We ran DFT-r2SCAN on a freestanding (100) thin film (t = 1.75 nm) of CoSi (cobalt monosilicide) [P213] (32 atomic planes, top and bottom both Co/Si-terminated, each 0.87 Å from the next Co/Si layer inward as cut, ordered overlayer of 5.2 O adatoms per nm² on the upper surface) (remark: magnetic here, unlike the bulk, perhaps spuriously) and found that its largest atomic magnetic moment is 0.95 μB, its lowest atomic magnetic moment (negative if opposed to the largest) is -0.16 μB and its net sum of the atomic magnetic moments (per 33-atom cell) is 3.45 μB. We ran DFT-HSE06 on the (C_N–C_N) defect complex in wurtzite aluminum nitride [P63mc] (charge +3, spin 1/2, about Cs symmetry, nucleus: C with 1 C at 1.34 Å and 4 Al at 1.93 to 2.30 Å, part of the defect, 1.34 Å from the atom with the most spin) and found that its principal ¹³C hyperfine value (smallest in size) is -20.9 MHz, its principal ¹³C hyperfine value (middle in size) is -24.1 MHz, its principal ¹³C hyperfine value (largest in size) is 63.9 MHz and its core-polarization part of the isotropic ¹³C hyperfine coupling is -30.7 MHz. We ran r²SCAN-D4/SMD//B3LYP-D4 on H3O⁺-mediated Si–N bond hydrolysis in SiF3–N(CH3)2 (SiCN cluster model) in aqueous solution (3 additional explicit water molecules, 1 M etchant, associative pathway, not the lowest path found) (remark: this method missed its lab check; ωB97M-V's Si-N barriers are far below those from measured etch rates) and found that its Gibbs energy barrier at 25 °C (largest rise from the reactants or any minimum reached first) is 56.8 kJ/mol. We ran TASK on C on O's site with added H near the interface of amorphous SiO2 on amorphous InGaZnO4 (1.2 Å into the amorphous SiO2 from interface 1) (remark: one site in one model; a metastable level in HSE06; the passivant doesn't stay bonded at the defect; a nearby site is lower; a lower state of another sort isn't counted; includes a wider rearrangement of the stack; an unsure charge correction; its depth differs with its charge; the same calculation in HSE06 missed its lab check) and found that its transition level above valence band of amorphous InGaZnO4 (+3/+2) is 2.14 eV. We ran r²SCAN+rVV10 on rescaled rev-vdW-DF2 geometries on a single substitutional Nb impurity in the surface plane of Ir(100) (remark: the same calculation in rev-vdW-DF2 missed its lab check on pure metals; the real surface reconstructs, unlike this one) and found that its substitution energy (Nb taken from solid Nb, Ir returned to solid Ir) is -1.83 eV and its segregation energy (from the like site 3.8 Å deep, negative if this site is favored) is 0.05 eV. When gaseous NbOCl3 (name: trichlorooxoniobium) is calculated with G0W0@ωB97X-D3(BJ)//ωB97X-D3(BJ) (remark: not checked against measurements), the binding energy of occupied level 7 (counted from the highest, with levels of like energy grouped) is 14.4 eV, the binding energy of occupied level 8 (counted from the highest, with levels of like energy grouped) is 14.5 eV, the binding energy of occupied level 9 (counted from the highest, with levels of like energy grouped) is 25.2 eV and the binding energy of occupied level 10 (counted from the highest, with levels of like energy grouped) is 28.2 eV. We ran PBEsol on r²SCAN+rVV10 geometries on perovskite KTaO3 with 2 Ta replaced by Nb in a supercell of 8 formula units (Cm structure, one quasi-random supercell, no external stress, pseudo-cubic axes a, b, c from shortest to longest) (remark: not checked against measurements) and found that its mean Born effective charge of Ta along a is 8.81 e, its mean Born effective charge of Ta along b is 8.81 e, its mean Born effective charge of Ta along c is 8.65 e, its mean Born effective charge of O along a is -3.30 e, its mean Born effective charge of O along b is -3.30 e and its mean Born effective charge of O along c is -3.24 e. We ran rev-vdW-DF2 on cyclo[CCCHCHCH](ads) → CHCHCHCC(ads) on the Al-terminated (10-11) surface of Ni2Al3 (remark: this method missed its lab check) and found that its activation barrier from the adsorbed reactant is 2.04 eV. We ran HISS on Ta_i in zincblende gallium arsenide [F-43m] (total spin moment of 3 μB in the +2 charge state and 2 μB in the +1 charge state) (remark: such values missed their lab check) and found that its vertical emission energy if radiative (electron capture at charge +2) is 0.41 eV, its vertical photoionization energy (electron release from charge +1) is 0.84 eV, its vertical emission energy if radiative (hole capture at charge +1) is 0.87 eV and its vertical photoionization energy (hole release from charge +2) is 1.31 eV. When ZnTe (F-43m) with As on 6.25% of the Te sites (1.1×10²¹ cm⁻³) (periodic array of neutral dopants, at the undoped r2SCAN+rVV10 lattice, no spin-orbit coupling) is calculated with TASK on r²SCAN geometries (remark: not checked against measurements), the dopant scattering potential for holes (rms matrix element times cell volume, between states 0.73 Å⁻¹ apart and 0.23 eV from the band edge) is 75 eV Å³. We ran LC-ωPBE-D3(BJ)/SMD//B3LYP-D4 on H3O⁺-mediated Si–O bond hydrolysis in Si(OSiH3)(OH)2–OSiH3 (SiO2 cluster model) in aqueous solution (+1 explicit H2O, [etchant] = 1 M, associative route) (remark: this method missed its lab check; the change with temperature is unreliable; with so few waters the barrier may be far off) and found that its log10 of the Eyring rate per bond in s⁻¹ (80 °C, 1 mol/L of etchant) is -0.4 and its log10 of the Eyring rate per bond in s⁻¹ (160 °C, 1 mol/L of etchant) is 0.5. When As on O's site in monoclinic ZrO2 [P21/c] (on the O site with 4 Zr neighbours at a mean 2.21 Å, net spin 0 μB at charge +5 and 1 μB at charge +4, in a metastable form at charge +5) is calculated with DFT-HSE06 (remark: it has rearranged away from the named sites; one charge is never the lowest (negative U); an unsure charge correction), the mass-weighted displacement ΔQ between the charge states (+5/+4) is 7.33 amu^½ Å and the largest displacement of an atom between the charge states (+5/+4) is 0.60 Å. When zirconium diffusion by exchange with a vacancy in Pd2Si (palladium silicide) [P-62m] (occupying the Pd lattice site, associated with a missing Pd atom) is calculated with RPBE on r²SCAN geometries (remark: not checked against measurements; activation energies built on it missed their lab check), the migration barrier (within the (001) plane) is 1.28 eV, the upper bound on the migration barrier (in all three dimensions) is 1.82 eV and the top of the highest hop in which the guest moves (above the lowest guest-vacancy pair) is 1.28 eV. When the reactant complex of the gas-phase protolysis HfFI3 + HF → HfF2I2 + HI (singlet) is calculated with r²SCAN-D4//ωB97X-D3(BJ) (remark: not checked against measurements), the enthalpy at 298 K relative to the separated reactants is -32.5 kJ/mol. When 2H-WSe2 (P63/mmc) with Cl on 1% of the Se sites (3.2×10²⁰ cm⁻³) (bulk layered crystal, periodic array of neutral dopants, at the undoped r2SCAN+rVV10 lattice, no spin-orbit coupling) is calculated with LAK on r²SCAN+rVV10 geometries (remark: not checked against measurements), the Fermi level above the conduction band edge (undoped host with as many electrons in jellium) is 0.100 eV. When one impact of a neutral 25 eV Cl atom on clean TiN(100) (normal incidence, on a line 1.08 Å from N at the top and 1.12 Å from Ti 0.2 Å below the top, slab at 0 K, depth measured down from the highest host atom, negative above it) is calculated with r²SCAN molecular dynamics (remark: the total energy wasn't well conserved; one trajectory, not a mean), the kinetic energy of the projectile (at 41.5 fs) is 1.06 eV, the kinetic energy of the projectile (at 63.1 fs) is 1.78 eV, the kinetic energy of the projectile (at 98.7 fs) is 2.77 eV, the kinetic energy of the projectile (at 128.5 fs) is 2.94 eV, the kinetic energy of the projectile (at 144.7 fs) is 2.47 eV and the kinetic energy of the projectile (at 183.3 fs) is 2.15 eV. We ran HSE06 (partly with r²SCAN force constants) + T-matrix and Boltzmann transport on C_i in zincblende indium phosphide (neutral defect with 2 unpaired electrons, concentration 1 × 10²⁰ cm⁻³) (remark: the same calculation in r2SCAN missed its lab check; leaves out scattering by the defect's spin or reorientation; rough, as an atom is too loosely held to be harmonic) and found that its reduction of the lattice thermal conductivity at 300 K is 64 % and its added thermal resistivity at 300 K is 25 m K/kW. We ran RPBE on rescaled r²SCAN geometries on Cl bound to the Hf vacancy in HfN (hafnium nitride) [Fm-3m] (Cl with 6 N and 4 Hf neighbors, including Hf vacancy formation, chemical potentials from gaseous Cl2 for Cl and the pure element for Hf) (remark: not checked against measurements) and found that its solution energy (without zero-point energy) is 4.94 eV and its solution energy (with zero-point energy from r2SCAN) is 4.98 eV. We ran HSE06 (partly with r²SCAN force constants) + T-matrix on B_O in B1 magnesium oxide (charge state +3, B relaxed off-center, resembling an interstitial–vacancy pair) (remark: not checked against measurements; the defect's scattering is probably a little low; a charged defect's resonance can depend on the cell's size) and found that its lowest resonant phonon-scattering frequency (sharp or broad, from the scattering phase shifts) is 4.7 THz. We ran ωB97M-V/C-PCM//B3LYP-D4 with no outer waters and a literature proton hydration energy on the electrode reaction [TiF(OH)3(H2O)2](aq) + e⁻ → [TiF(OH)3(H2O)2]⁻(aq) (remark: the same calculation in ωB97M-V/SMD missed its lab check) and found that its standard reduction potential vs SHE is -1.03 V. We ran DFT-r2SCAN on Zr_C in C (carbon) [Fd-3m] (total spin moment of 1 μB in the +1 charge state and 0 μB in the 0 charge state) and found that its mass-weighted displacement ΔQ between the charge states (+1/0) is 1.21 amu^½ Å and its largest displacement of an atom between the charge states (+1/0) is 0.11 Å. We ran harmonic transition-state theory on r²SCAN+rVV10//rev-vdW-DF2 on the reaction NH3* + O* → NH2* + OH* on Si/Ti-terminated C54-TiSi2(131) (axes a < b < c) (remark: the same calculation in rev-vdW-DF2 missed its lab check on barriers) and found that its log10 of the forward rate constant in s⁻¹ (200 °C, per site at unit coverages) is -2.0, its log10 of the forward rate constant in s⁻¹ (300 °C, per site at unit coverages) is 0.3, its log10 of the forward rate constant in s⁻¹ (400 °C, per site at unit coverages) is 2.0 and its log10 of the backward rate constant in s⁻¹ (300 °C, per site at unit coverages) is 7.4. When an F atom (in a molecule with no bond to the surface; bonded to C; one of 3 alike) of intact adsorbed CF3COOH on Si(100)-(2×1) with one OH and one H coadsorbed on each dimer in a non-alternating arrangement along the row (areal coverage of 0.85 per square nanometer) is calculated with HSE06 ΔSCF on r²SCAN+rVV10 geometries (remark: the surface is metastable, as it has a lower form; at best metastable, as a reacted form is lower), the core-level F 1s binding energy (from the vacuum level of the adsorbate-free surface, calibrated to one measured line) is 693.21 eV. We ran DFT-HSE06 on B on Si's site near the interface of SiO2 on Si(001) (model 3) (1.5 Å into the amorphous SiO2 from interface 2, at a site bonded to 4 O, Fermi level at the VBM of Si, against α-rhombohedral B and Si) (remark: one site in one model; not checked against measurements) and found that its formation energy (charge -1) is 2.86 eV. When a Ga atom (with a share of the trapped electrons; neighbours O at 1.85, 1.86 and 2.13 Å; nearest metal Ga at 2.41 Å; 2.76 Å from the defect) at interstitial H (charge -1; as a hydroxyl; nearest metals Zn at 2.2 Å, Zn at 2.5 Å, Ga at 2.7 Å, Ga at 2.8 Å and Ga at 3.0 Å) in a-Ga-Zn-O (cation ratio Ga:Zn = 1:1) is calculated with DFT-r2SCAN (remark: a learned potential made the glass; metals trap two of the electrons), the gain of s electrons in the atom's sphere (relative to the same atom without the defect) is 0.09. We ran HSE06-D3//r²SCAN+rVV10 on O3 adsorbed on F-bearing α-quartz SiO2(0001) (9.7 F per nm²) (molecular adsorption, coverage 0.70 nm⁻²) (remark: not checked against measurements) and found that its adsorption energy (negative if bound) is -0.14 eV. We ran DD-PBE0 on HSE06 geometries on Mg on Si's site next to Sc on Si's site in 4H-SiC [P63mc] (4H polytype, charge 0, spin 3/2, on the hexagonal site of Si and the quasi-cubic site of Si, about Cs symmetry, nucleus: Si with 4 C at 1.82 to 1.89 Å, 1.82 Å from the atom with the most spin, mean of 2 alike) (remark: the ground state is unsure) and found that its net spin on the atom (in its Voronoi cell) is 0.007 electrons. We ran r²SCAN+rVV10 with HSE06 band edges on Pb_Mo in rhombohedral molybdenum disulfide and found that its highest stable charge is 0.00 e and its lowest stable charge is -2 e. We ran PBEsol on r²SCAN geometries on rhodium diffusion by exchange with a vacancy in MoSi2 (molybdenum disilicide) [I4/mmm] (starting pair Rh_Si–V_Si, lowest pair with Rh at Mo's site, elemental or spontaneous-vacancy rich limits, no competing compounds) (remark: the same calculation in r2SCAN missed its lab check; may not be converged with the cell's size; an upper bound; diffusion in real samples may be far faster) and found that its activation energy of diffusion with equilibrium vacancies (Mo-rich) is 2.10 eV and its activation energy of diffusion with equilibrium vacancies (Si-rich) is 3.00 eV. When the etch step CH3F(g) → CH3 (on 1 Ge) + F (on 1 Si) (CH3F breaking its C-F bond) on bare Si0.5Ge0.5(100), with buckled dimers (p(2×2)) (1.22 nm² cell) is calculated with transition-state theory on rev-vdW-DF2//r²SCAN+rVV10 (remark: not checked against measurements; one random arrangement of the alloy), the log10 of the rate of crossing the barrier in s⁻¹ (from the gas at 1 Torr, per free site, 25 °C) is 3.3, the log10 of the rate of crossing the barrier in s⁻¹ (from the gas at 1 Torr, per free site, 250 °C) is 2.8, the log10 of the rate of crossing the barrier in s⁻¹ (from the gas at 1 Torr, per free site, 600 °C) is 2.8, the log10 of the rate constant of crossing the barrier in s⁻¹ (from the adsorbed state, 25 °C) is 8.9, the log10 of the rate constant of crossing the barrier in s⁻¹ (from the adsorbed state, 250 °C) is 10.4 and the log10 of the rate constant of crossing the barrier in s⁻¹ (from the adsorbed state, 600 °C) is 11.3. We ran harmonic transition-state theory on optB88-vdW//rev-vdW-DF2 on the reaction Rh(MeCp)(chd)* → Rh(cyclo[CH2CHCHCHCHCH])(MeCp)* + H* on Rh(211) precovered with 7.9 NH per nm² (1.78 nm² cell, chd: 1,3-cyclohexadiene) (remark: the same calculation in rev-vdW-DF2 missed its lab check on clean surfaces' barriers; the barrier may be too low, as DFT didn't follow the whole path; may be too fast, as any rise to the separated fragments isn't counted) and found that its log10 of the forward rate constant in s⁻¹ (200 °C) is -9.5, its log10 of the forward rate constant in s⁻¹ (300 °C) is -6.1, its log10 of the forward rate constant in s⁻¹ (400 °C) is -3.7 and its log10 of the reaction probability per collision from the gas (300 °C, if the layer doesn't block it) is -13.5. When Re_Al in alpha-alumina [R-3c] (total spin moment of 1 μB in the -3 charge state and 0 μB in the -4 charge state) is calculated with DD-r²SCAN (remark: one charge is never the lowest (negative U); an unsure charge correction; such barriers missed their lab check, and real ones can be far lower), the classical capture barrier from the configuration-coordinate curves (electron capture at charge -3) is 0.16 eV and the Marcus capture barrier (electron capture at charge -3) is 0.05 eV.